First-principles data

[RPBE on r²SCAN+rVV10 geometries] a shorted capacitor of wurtzite Al0.67Sc0.33N (0001) between Mo(110) electrodes, 8 cation planes thick, ordered alloy with zigzag chains of the rarer cation, bcc Mo strained to fit the film, abrupt single-domain model, with 1/3 N added for each outermost cation at its top interface, polarized away from the top interface (remark: not checked against measurements; an electrode reconstructed; includes any change in the interface's reconstruction): formation energy with respect to the stoichiometric interface and N2 at 0 K, without corrections = -0.16 eV per N added